Calculations on a near-interface Si dangling bond backed by three Si, HfSiO4 on Si(001) (0.7 Å beneath the top (001) surface of Si in contact with HfSiO4, interface 1) with HSE06 (remark: one site in one model; this method failed its lab check) yield a trap energy E_T − E_V for the +1/0 transition, referenced to the Si valence band of 0.11 eV, an E_c − E(+1/0), Si of 1.01 eV, a thermodynamic charge-state transition energy (+1/0) measured from the valence band top of amorphous HfSiO4 of 2.88 eV, a conduction band minimum of amorphous HfSiO4 minus the (+1/0) charge transition level of 3.02 eV, a trap energy E_T − E_V for the 0/-1 transition, referenced to the Si valence band of 0.93 eV and an E_c − E(0/-1), Si of 0.20 eV.
Calculations on V_O near the HfO2/Si(001) interface (interface 1: HfO2/top Si(001) face, depth into amorphous HfO2: 5.3 Å, site coordination: 3 Hf) with TASK (remark: one site in one model; one charge is only metastable; the defect moves or rebonds away from this site; not converged with the cell's size; a lower structure may be missing; the same calculation in HSE06 missed its lab check) yield a trap energy E_T − E_V for the +2/+1 transition, referenced to the Si valence band of 2.26 eV.
With HSE06, we obtain for V_N near the Si4O5N2/Si(001) interface (3-coordinated site (all Si) in amorphous Si4O5N2, 0.4 Å away from interface 1) (remark: one site in one model; one charge is only metastable; this method missed its lab check) a trap energy E_T − E_V for the 0/-1 transition, referenced to the Si valence band of 1.27 eV, an E_c − E(0/-1), Si of -0.15 eV, a thermodynamic charge-state transition energy (0/-1) measured from the valence band top of amorphous Si4O5N2 of 3.75 eV and a conduction band minimum of amorphous Si4O5N2 minus the (0/-1) charge transition level of 2.25 eV.
With HSE06, we obtain for a Si vacancy with added 2 H near the interface of SiO2 on Si(001) (model 3) (3.4 angstroms inside the silicon from interface 1) (remark: one site in one model; a metastable level; includes a wider rearrangement of the stack; this method missed its lab check) a trap energy E_T − E_V for the +2/+1 transition, referenced to the Si valence band of 0.04 eV.
Calculations on V_O near the Al2O3/Si(001) interface (interface 1: Al2O3/top Si(001) face, depth into amorphous Al2O3: 6.7 Å, site coordination: 3 Al) with HSE06 (remark: one site in one model; a metastable level; includes a wider rearrangement of the stack; not converged with the cell's size; a lower structure may be missing; this method missed its lab check) yield a trap energy E_T − E_V for the +2/+1 transition, referenced to the Si valence band of 0.55 eV, an E_c − E(+2/+1), Si of 0.58 eV, a thermodynamic charge-state transition energy (+2/+1) measured from the valence band top of amorphous Al2O3 of 3.27 eV and a conduction band minimum of amorphous Al2O3 minus the (+2/+1) charge transition level of 2.17 eV.
With HISS, we obtain for interstitial H near the interfaces of the Hf0.5Zr0.5O2/SiO2 stack on Si(001) (Δz = 1.0 Å into Si from interface 1 (top (001) face, Si against SiO2), 2 Si bonded in the +1 state, 1 Si in the -1 state) (remark: one site in one model; a metastable level in HSE06; a lower state of another sort isn't counted; not converged with the cell's size; its depth differs with its charge; the same calculation in HSE06 missed its lab check) a trap energy E_T − E_V for the 0/-1 transition, referenced to the Si valence band of 0.59 eV.
With HISS, we obtain for V_N near the Si3N4/Si(001) interface (3-coordinated site (all Si) in amorphous Si3N4, 0.3 Å away from interface 1) (remark: one site in one model; a nearby site is lower; a lower state of another sort isn't counted; the carrier is trapped on other atoms nearby; the defect moves or rebonds away from this site; not converged with the cell's size; the same calculation in HSE06 missed its lab check) a trap energy E_T − E_V for the +1/0 transition, referenced to the Si valence band of 0.10 eV.